Computed values

Crystal	Case	Functional	Remark	Result
SiH$_{3}$N(CH$_{3}$)$_{2}$* on Si-terminated IrSi(011) (b < a < c) at a preadsorbed Ir coverage of 19.1 nm⁻²	surface cell area 1.57 nm²	optB88-vdW//rev-vdW-DF2	the same calculation in rev-vdW-DF2 missed its lab check on clean surfaces; it may split as it lands	adsorption energy (negative if bound) -1.67 eV
WF$_{6}$ on Cl- and NH-terminated β-Si$_{3}$N$_{4}$(0001) (6.0 and 6.0 per nm², respectively)	intact molecule, surface coverage 0.67 nm^-2	rev-vdW-DF2//r²SCAN+rVV10	not checked against measurements; at best metastable, as a reacted form is lower in r2SCAN+rVV10	adsorption energy (negative if bound) -0.18 eV
MoBr$_{4}$ adsorbed on Si-terminated Mo$_{3}$Si(110) precovered with 7.4 Br per nm²	surface cell area 1.35 nm²	r²SCAN+rVV10//rev-vdW-DF2	the same calculation in rev-vdW-DF2 missed its lab check on clean surfaces	adsorption energy (negative if bound) -0.51 eV
Ni(CH2CHCH2)2 adsorbed on Ni-terminated δ-Ni2Si(100) (axes b < a < c) precovered with 2.9 N(CH3)2 per nm²	1.05 nm² cell	RPBE//rev-vdW-DF2	the same calculation in rev-vdW-DF2 missed its lab check on clean surfaces; the layer rearranges into a higher form than its reference, and a lower one may exist; an adsorbed state may be short-lived	adsorption energy (negative if bound) 0.88 eV
TaBr$_{5}$* on Al-terminated Al$_{3}$Ta(110) precovered by CH$_{3}$* at 7.2 nm⁻²	surface cell area 1.4 nm²	r²SCAN+rVV10//rev-vdW-DF2	the same calculation in rev-vdW-DF2 missed its lab check on clean surfaces; an adsorbed state may be short-lived; the layer has a lower arrangement that the search missed	adsorption energy (negative if bound) -0.61 eV
AlI$_{3}$ adsorbed on the Al-terminated (001) face of θ-CuAl$_{2}$ after chlorine preadsorption to 8.2 atoms per nm²	surface cell area 1.46 nm²	optB88-vdW//rev-vdW-DF2	the same calculation in rev-vdW-DF2 missed its lab check on clean surfaces; the surface itself rearranges; the layer rearranges into a higher form than its reference, and a lower one may exist	adsorption energy (negative if bound) -1.27 eV
C2H6 adsorbed on bare Al(111)	coverage 0.91 per nm², intact	vdW-DF2	the same calculation in r2SCAN+rVV10 missed its lab check	adsorption energy (negative if bound) -0.20 eV
WCl5 adsorbed on hydroxylated monoclinic HfO2(001), with 7.6 bridging OH per nm²	coverage 0.95 per nm², intact	rev-vdW-DF2//r²SCAN+rVV10	not checked against measurements; a bond of the surface opens	adsorption energy (negative if bound) -2.30 eV
CH$_{3}$OH adsorbed on CH$_{2}$CHCH$_{2}$-precovered Ir(211) with 1.8 CH$_{2}$CHCH$_{2}$ per nm²	surface cell area 1.09 nm²	optB88-vdW//rev-vdW-DF2	the same calculation in rev-vdW-DF2 missed its lab check on clean surfaces	adsorption energy (negative if bound) -0.79 eV; change in adsorption energy from the clean surface (positive if weaker) 0.15 eV
SiH(NMe2)3 adsorbed on bare InP(110)	intact molecule, surface coverage 0.68 nm^-2	RPBE-D3//r²SCAN+rVV10	the same calculation in r2SCAN+rVV10 missed its lab check	adsorption energy (negative if bound) -0.76 eV
Al(CH3)2I adsorbed on Al/Cu-terminated η2-CuAl(001) (axes b < c < a)	-	optB88-vdW//rev-vdW-DF2	the same calculation in rev-vdW-DF2 missed its lab check	adsorption energy (negative if bound) -1.80 eV; formation energy (against Al(s), CH4(g), HI(g) and H2(g)) -1.73 eV
CHF$_{3}$ on fluorinated bixbyite In$_{2}$O$_{3}$(111) (3.4 bridging F/nm²)	intact molecule, surface coverage 0.56 nm^-2	RPBE-D3//r²SCAN+rVV10	not checked against measurements	adsorption energy (negative if bound) -0.27 eV